Relaxed structures from a DFT study of the reaction BH3 → BH2* + H* (dissociative adsorption) on bare Ta(110)

They can include metastable forms and reference structures, such as a clean host or a free molecule. Learned potentials proposed many of the starting structures, and made any amorphous part.

A slab (BH3Ta64), relaxed in r2SCAN+rVV10 with the first 32 atoms held:
68
Lattice="11.4097 0 0 -3.8032 10.7572 0 0 0 22.5" pbc="T T F"
Ta 0.951 1.345 6
Ta 3.803 1.345 6
Ta 6.656 1.345 6
Ta 9.508 1.345 6
Ta 0 4.034 6
Ta 2.852 4.034 6
Ta 5.705 4.034 6
Ta 8.557 4.034 6
Ta -0.951 6.723 6
Ta 1.902 6.723 6
Ta 4.754 6.723 6
Ta 7.606 6.723 6
Ta -1.902 9.412 6
Ta 0.951 9.412 6
Ta 3.803 9.412 6
Ta 6.656 9.412 6
Ta 0 0 8.329
Ta 2.852 0 8.329
Ta 5.705 0 8.329
Ta 8.557 0 8.329
Ta -0.951 2.689 8.329
Ta 1.902 2.689 8.329
Ta 4.754 2.689 8.329
Ta 7.606 2.689 8.329
Ta -1.902 5.379 8.329
Ta 0.951 5.379 8.329
Ta 3.803 5.379 8.329
Ta 6.656 5.379 8.329
Ta -2.852 8.068 8.329
Ta 0 8.068 8.329
Ta 2.852 8.068 8.329
Ta 5.705 8.068 8.329
Ta 0.951 1.341 10.643
Ta 6.658 1.344 10.637
Ta 9.507 1.345 10.636
Ta 3.803 1.351 10.649
Ta -0.015 4.019 10.627
Ta 5.704 4.034 10.647
Ta 8.559 4.032 10.637
Ta 7.6 6.721 10.649
Ta 3.812 9.432 10.627
Ta 6.66 9.414 10.642
Ta 2.843 4.042 10.662
Ta -0.956 6.726 10.664
Ta 1.893 6.73 10.674
Ta 4.743 6.73 10.662
Ta -1.904 9.414 10.669
Ta 0.946 9.416 10.664
Ta 2.829 0.048 12.901
Ta 5.69 0.009 12.868
Ta 11.391 0.013 12.892
Ta -0.949 2.691 12.885
Ta 1.899 2.686 12.888
Ta 4.774 2.693 12.89
Ta 7.616 2.683 12.876
Ta 0.915 5.346 12.95
Ta 3.83 5.36 12.902
Ta 6.659 5.359 12.89
Ta 9.495 5.39 12.869
Ta 5.709 8.071 12.887
Ta 8.505 8.075 12.901
Ta 4.753 10.754 12.885
Ta -0.072 8.119 13.025
Ta 2.872 8.112 12.95
B 1.436 7.052 14.481
H 1.38 5.853 14.884
H 2.549 7.5 14.884
H 0.493 7.72 14.975

A slab (BH3Ta64), relaxed in r2SCAN+rVV10 with the first 32 atoms held:
68
Lattice="11.4097 0 0 -3.8032 10.7572 0 0 0 22.5" pbc="T T F"
Ta 0.951 1.345 6
Ta 3.803 1.345 6
Ta 6.656 1.345 6
Ta 9.508 1.345 6
Ta 0 4.034 6
Ta 2.852 4.034 6
Ta 5.705 4.034 6
Ta 8.557 4.034 6
Ta -0.951 6.723 6
Ta 1.902 6.723 6
Ta 4.754 6.723 6
Ta 7.606 6.723 6
Ta -1.902 9.412 6
Ta 0.951 9.412 6
Ta 3.803 9.412 6
Ta 6.656 9.412 6
Ta 0 0 8.329
Ta 2.852 0 8.329
Ta 5.705 0 8.329
Ta 8.557 0 8.329
Ta -0.951 2.689 8.329
Ta 1.902 2.689 8.329
Ta 4.754 2.689 8.329
Ta 7.606 2.689 8.329
Ta -1.902 5.379 8.329
Ta 0.951 5.379 8.329
Ta 3.803 5.379 8.329
Ta 6.656 5.379 8.329
Ta -2.852 8.068 8.329
Ta 0 8.068 8.329
Ta 2.852 8.068 8.329
Ta 5.705 8.068 8.329
Ta 9.513 1.346 10.645
Ta 6.665 1.358 10.622
Ta 0.004 4.032 10.639
Ta 5.704 4.039 10.645
Ta 8.56 4.038 10.637
Ta -0.957 6.715 10.629
Ta 7.603 6.727 10.639
Ta 0.946 1.343 10.655
Ta 3.792 1.342 10.658
Ta 2.853 4.033 10.659
Ta 1.906 6.721 10.664
Ta 4.754 6.718 10.655
Ta -1.905 9.415 10.664
Ta 0.949 9.41 10.662
Ta 3.805 9.402 10.659
Ta 6.655 9.413 10.659
Ta 11.386 0.035 12.903
Ta 5.759 0.077 12.864
Ta -0.951 2.71 12.883
Ta 1.884 2.675 12.899
Ta 4.723 2.707 12.873
Ta 7.614 2.7 12.878
Ta -1.9 5.382 12.88
Ta 0.978 5.353 12.877
Ta 3.843 5.368 12.903
Ta 6.675 5.386 12.882
Ta -0.042 8.009 12.946
Ta 5.697 8.047 12.899
Ta 2.829 8.065 12.945
Ta 8.525 8.086 12.877
Ta -0.945 10.734 12.945
Ta 4.781 10.734 12.874
B 0.972 9.442 14.43
H 1.271 8.121 14.458
H -0.375 9.284 14.457
H 1.309 9.92 15.479

A slab (BH3Ta64), relaxed in r2SCAN+rVV10 with the first 32 atoms held:
68
Lattice="11.4097 0 0 -3.8032 10.7572 0 0 0 22.5" pbc="T T F"
Ta 0.951 1.345 6
Ta 3.803 1.345 6
Ta 6.656 1.345 6
Ta 9.508 1.345 6
Ta 0 4.034 6
Ta 2.852 4.034 6
Ta 5.705 4.034 6
Ta 8.557 4.034 6
Ta -0.951 6.723 6
Ta 1.902 6.723 6
Ta 4.754 6.723 6
Ta 7.606 6.723 6
Ta -1.902 9.412 6
Ta 0.951 9.412 6
Ta 3.803 9.412 6
Ta 6.656 9.412 6
Ta 0 0 8.329
Ta 2.852 0 8.329
Ta 5.705 0 8.329
Ta 8.557 0 8.329
Ta -0.951 2.689 8.329
Ta 1.902 2.689 8.329
Ta 4.754 2.689 8.329
Ta 7.606 2.689 8.329
Ta -1.902 5.379 8.329
Ta 0.951 5.379 8.329
Ta 3.803 5.379 8.329
Ta 6.656 5.379 8.329
Ta -2.852 8.068 8.329
Ta 0 8.068 8.329
Ta 2.852 8.068 8.329
Ta 5.705 8.068 8.329
Ta 0.951 1.345 10.645
Ta 9.506 1.347 10.638
Ta 6.67 1.36 10.628
Ta -0.003 4.035 10.637
Ta 2.852 4.028 10.649
Ta 5.704 4.038 10.643
Ta 8.558 4.034 10.637
Ta -0.96 6.706 10.628
Ta 7.602 6.723 10.643
Ta 6.661 9.415 10.649
Ta 3.812 1.337 10.662
Ta 1.905 6.72 10.665
Ta 4.756 6.722 10.668
Ta -1.892 9.407 10.662
Ta 0.958 9.407 10.674
Ta 3.807 9.41 10.665
Ta -0.002 0.019 12.888
Ta 2.825 0.02 12.903
Ta 5.737 0.031 12.95
Ta 1.883 2.685 12.889
Ta 4.755 2.695 12.888
Ta 7.604 2.687 12.884
Ta 10.45 2.694 12.876
Ta 3.826 5.333 12.9
Ta -1.899 5.383 12.886
Ta 0.965 5.369 12.869
Ta 6.673 5.365 12.891
Ta 5.756 8.062 12.899
Ta 8.553 8.065 12.887
Ta 4.767 10.747 12.87
Ta -0.02 8.025 12.952
Ta 2.923 8.019 13.026
B 1.414 9.086 14.485
H 0.305 8.633 14.89
H 1.47 10.283 14.888
H 2.359 8.416 14.975

A slab (BH3Ta64), relaxed in r2SCAN+rVV10 with the first 32 atoms held:
68
Lattice="11.4097 0 0 -3.8032 10.7572 0 0 0 22.5" pbc="T T F"
Ta 0.951 1.345 6
Ta 3.803 1.345 6
Ta 6.656 1.345 6
Ta 9.508 1.345 6
Ta 0 4.034 6
Ta 2.852 4.034 6
Ta 5.705 4.034 6
Ta 8.557 4.034 6
Ta -0.951 6.723 6
Ta 1.902 6.723 6
Ta 4.754 6.723 6
Ta 7.606 6.723 6
Ta -1.902 9.412 6
Ta 0.951 9.412 6
Ta 3.803 9.412 6
Ta 6.656 9.412 6
Ta 0 0 8.329
Ta 2.852 0 8.329
Ta 5.705 0 8.329
Ta 8.557 0 8.329
Ta -0.951 2.689 8.329
Ta 1.902 2.689 8.329
Ta 4.754 2.689 8.329
Ta 7.606 2.689 8.329
Ta -1.902 5.379 8.329
Ta 0.951 5.379 8.329
Ta 3.803 5.379 8.329
Ta 6.656 5.379 8.329
Ta -2.852 8.068 8.329
Ta 0 8.068 8.329
Ta 2.852 8.068 8.329
Ta 5.705 8.068 8.329
Ta 0.948 1.347 10.628
Ta 3.801 1.34 10.643
Ta 9.509 1.349 10.642
Ta 0.002 4.036 10.643
Ta 2.84 4.014 10.628
Ta -1.908 9.42 10.642
Ta 6.664 9.432 10.629
Ta 6.659 1.338 10.653
Ta 5.707 4.028 10.66
Ta 8.561 4.035 10.653
Ta -0.953 6.728 10.65
Ta 1.91 6.716 10.674
Ta 4.756 6.721 10.664
Ta 7.605 6.73 10.661
Ta 0.951 9.413 10.653
Ta 3.809 9.406 10.661
Ta -0.006 0.012 12.878
Ta 2.82 0.024 12.894
Ta 5.673 0.017 12.9
Ta 8.529 0.01 12.876
Ta 4.79 2.641 12.883
Ta -0.932 2.694 12.881
Ta 1.9 2.694 12.874
Ta 7.647 2.67 12.9
Ta 3.816 5.311 12.939
Ta -1.866 5.357 12.891
Ta 0.943 5.415 12.929
Ta 6.688 5.373 12.913
Ta -2.852 8.067 12.892
Ta -0.044 8.108 12.883
Ta 2.849 8.05 12.961
Ta 5.726 8.097 12.959
H 1.325 7.139 13.97
B 4.741 6.709 14.339
H 4.15 5.821 14.972
H 5.384 7.563 14.973

A slab (BH3Ta64), relaxed in r2SCAN+rVV10 with the first 32 atoms held:
68
Lattice="11.4097 0 0 -3.8032 10.7572 0 0 0 22.5" pbc="T T F"
Ta 0.951 1.345 6
Ta 3.803 1.345 6
Ta 6.656 1.345 6
Ta 9.508 1.345 6
Ta 0 4.034 6
Ta 2.852 4.034 6
Ta 5.705 4.034 6
Ta 8.557 4.034 6
Ta -0.951 6.723 6
Ta 1.902 6.723 6
Ta 4.754 6.723 6
Ta 7.606 6.723 6
Ta -1.902 9.412 6
Ta 0.951 9.412 6
Ta 3.803 9.412 6
Ta 6.656 9.412 6
Ta 0 0 8.329
Ta 2.852 0 8.329
Ta 5.705 0 8.329
Ta 8.557 0 8.329
Ta -0.951 2.689 8.329
Ta 1.902 2.689 8.329
Ta 4.754 2.689 8.329
Ta 7.606 2.689 8.329
Ta -1.902 5.379 8.329
Ta 0.951 5.379 8.329
Ta 3.803 5.379 8.329
Ta 6.656 5.379 8.329
Ta -2.852 8.068 8.329
Ta 0 8.068 8.329
Ta 2.852 8.068 8.329
Ta 5.705 8.068 8.329
Ta 6.666 1.36 10.633
Ta 9.508 1.354 10.638
Ta 0.002 4.029 10.639
Ta 5.708 4.038 10.637
Ta 8.559 4.042 10.63
Ta -0.964 6.713 10.639
Ta 7.602 6.723 10.647
Ta 0.955 1.342 10.654
Ta 3.811 1.344 10.654
Ta 2.859 4.03 10.654
Ta 1.898 6.721 10.658
Ta 4.747 6.727 10.651
Ta -1.899 9.409 10.668
Ta 0.944 9.407 10.665
Ta 3.794 9.419 10.656
Ta 6.651 9.417 10.659
Ta 2.841 0.01 12.91
Ta 5.713 0.026 12.945
Ta 8.575 0.001 12.874
Ta 11.376 0.049 12.905
Ta 1.894 2.681 12.912
Ta 4.74 2.708 12.877
Ta 7.613 2.709 12.869
Ta 10.451 2.695 12.879
Ta 1.006 5.328 12.869
Ta -1.899 5.403 12.9
Ta 3.85 5.362 12.904
Ta 6.665 5.374 12.886
Ta 5.691 8.048 12.904
Ta 2.838 8.074 12.911
Ta 8.483 8.115 12.875
Ta -0.038 8.019 13.037
H -0.393 6.27 13.958
B 0.936 9.448 14.373
H 0.29 8.613 15.025
H 1.541 10.332 14.997

A slab (BH3Ta64), relaxed in r2SCAN+rVV10 with the first 32 atoms held:
68
Lattice="11.4097 0 0 -3.8032 10.7572 0 0 0 22.5" pbc="T T F"
Ta 0.951 1.345 6
Ta 3.803 1.345 6
Ta 6.656 1.345 6
Ta 9.508 1.345 6
Ta 0 4.034 6
Ta 2.852 4.034 6
Ta 5.705 4.034 6
Ta 8.557 4.034 6
Ta -0.951 6.723 6
Ta 1.902 6.723 6
Ta 4.754 6.723 6
Ta 7.606 6.723 6
Ta -1.902 9.412 6
Ta 0.951 9.412 6
Ta 3.803 9.412 6
Ta 6.656 9.412 6
Ta 0 0 8.329
Ta 2.852 0 8.329
Ta 5.705 0 8.329
Ta 8.557 0 8.329
Ta -0.951 2.689 8.329
Ta 1.902 2.689 8.329
Ta 4.754 2.689 8.329
Ta 7.606 2.689 8.329
Ta -1.902 5.379 8.329
Ta 0.951 5.379 8.329
Ta 3.803 5.379 8.329
Ta 6.656 5.379 8.329
Ta -2.852 8.068 8.329
Ta 0 8.068 8.329
Ta 2.852 8.068 8.329
Ta 5.705 8.068 8.329
Ta 9.51 1.348 10.643
Ta 6.672 1.362 10.618
Ta -0.007 4.027 10.627
Ta 5.71 4.037 10.643
Ta 8.561 4.037 10.628
Ta -0.957 6.709 10.64
Ta 7.603 6.726 10.646
Ta 0.948 1.342 10.655
Ta 3.807 1.35 10.658
Ta 2.849 4.034 10.658
Ta 1.898 6.724 10.661
Ta 4.749 6.726 10.656
Ta -1.907 9.412 10.665
Ta 0.946 9.411 10.663
Ta 3.795 9.418 10.666
Ta 6.649 9.414 10.651
Ta 11.354 0.023 12.904
Ta 2.802 0.053 12.908
Ta 5.731 0.063 12.935
Ta -0.953 2.713 12.881
Ta 1.866 2.709 12.906
Ta 4.724 2.703 12.888
Ta 7.612 2.685 12.873
Ta 3.867 5.34 12.888
Ta 0.975 5.357 12.882
Ta 6.686 5.379 12.888
Ta 9.495 5.379 12.878
Ta 5.708 8.047 12.898
Ta 8.507 8.095 12.897
Ta 4.779 10.735 12.88
Ta 2.815 8.047 12.959
Ta -0.028 8.059 12.977
H 1.387 6.984 13.936
B 0.851 9.552 14.341
H 0.144 8.772 14.996
H 1.537 10.38 14.96

A slab (BH3Ta64), relaxed in r2SCAN+rVV10 with the first 32 atoms held:
68
Lattice="11.4097 0 0 -3.8032 10.7572 0 0 0 22.5" pbc="T T F"
Ta 0.951 1.345 6
Ta 3.803 1.345 6
Ta 6.656 1.345 6
Ta 9.508 1.345 6
Ta 0 4.034 6
Ta 2.852 4.034 6
Ta 5.705 4.034 6
Ta 8.557 4.034 6
Ta -0.951 6.723 6
Ta 1.902 6.723 6
Ta 4.754 6.723 6
Ta 7.606 6.723 6
Ta -1.902 9.412 6
Ta 0.951 9.412 6
Ta 3.803 9.412 6
Ta 6.656 9.412 6
Ta 0 0 8.329
Ta 2.852 0 8.329
Ta 5.705 0 8.329
Ta 8.557 0 8.329
Ta -0.951 2.689 8.329
Ta 1.902 2.689 8.329
Ta 4.754 2.689 8.329
Ta 7.606 2.689 8.329
Ta -1.902 5.379 8.329
Ta 0.951 5.379 8.329
Ta 3.803 5.379 8.329
Ta 6.656 5.379 8.329
Ta -2.852 8.068 8.329
Ta 0 8.068 8.329
Ta 2.852 8.068 8.329
Ta 5.705 8.068 8.329
Ta 0.948 1.34 10.643
Ta 6.657 1.348 10.643
Ta 9.505 1.347 10.628
Ta -0.012 4.014 10.627
Ta 8.56 4.036 10.643
Ta 3.812 9.432 10.629
Ta 6.65 9.42 10.642
Ta 3.807 1.338 10.654
Ta 2.855 4.028 10.66
Ta 5.709 4.035 10.653
Ta -0.942 6.715 10.674
Ta 1.904 6.721 10.664
Ta 4.753 6.729 10.661
Ta 7.604 6.728 10.651
Ta -1.901 9.412 10.653
Ta 0.957 9.405 10.661
Ta 2.821 0.017 12.9
Ta 5.675 0.009 12.876
Ta 8.552 0.012 12.879
Ta 11.377 0.023 12.893
Ta 1.937 2.641 12.883
Ta -0.953 2.692 12.874
Ta 4.795 2.669 12.901
Ta 7.626 2.694 12.882
Ta 0.964 5.311 12.94
Ta -1.909 5.415 12.93
Ta 3.835 5.374 12.913
Ta 6.692 5.356 12.893
Ta 5.706 8.066 12.89
Ta 8.515 8.108 12.886
Ta -0.003 8.049 12.96
Ta 2.875 8.099 12.961
H -1.524 7.138 13.971
B 1.894 6.706 14.339
H 1.287 5.828 14.972
H 2.523 7.569 14.974
